Simulation summary

Fe_C in molybdenum carbide (MoC) in P-6m2 (rich limits set by the pure elements or spontaneous vacancies, ignoring other compounds) was studied in RPBE on r2SCAN geometries (remark: not checked against measurements), where its solution energy of Fe under Mo-rich conditions, relative to bulk Fe equals 4.05 eV and its solution energy of Fe under C-rich conditions, relative to bulk Fe equals 4.42 eV. an extra La atom in amorphous Y2O3 (charge +3, Fermi level at mid-gap, mean over cells' lowest sites) was studied in DD-PBE0 on r2SCAN geometries (remark: not checked against measurements; a learned potential made the glass; the glass settled further in some cells; this method may prefer other sites), where its solution energy relative to a free La atom equals -9.94 eV. Li_Ni in nickel silicide (Ni3Si) in Pm-3m was studied in RPBE on r2SCAN geometries (remark: not checked against measurements), where its dissolution energy of Li with elemental bulk Li and Ni as reference states equals 0.27 eV. an Zr atom inserted into amorphous Si3N4 (charge +3, Fermi level at mid-gap, mean over cells' lowest sites) was studied in PBEsol on r2SCAN geometries (remark: not checked against measurements; a learned potential made the glass; the guest binds to a flaw of the glass in some cells), where its incorporation energy with respect to bulk Zr equals 1.43 eV and its solution energy relative to a free Zr atom equals -5.36 eV. Within r2SCAN+rVV10 on rescaled r2SCAN geometries, S at a vacancy trap on the Al sublattice of intermetallic PtAl2 in Fm-3m (S next to 4 Pt and 6 Al, including the vacancy's formation, S taken from H2S with release of H2, removed Al referred to the pure element) (remark: not checked against measurements) is found to have an E_sol (no ZPE) of 1.57 eV and a solution energy E_sol with r²SCAN ZPE of 1.47 eV. Ir on Si's site in TiSi2 in Fddd was studied in RPBE on r2SCAN geometries (remark: not checked against measurements), where its dissolution energy of Ir with elemental bulk Ir and Si as reference states equals 0.84 eV.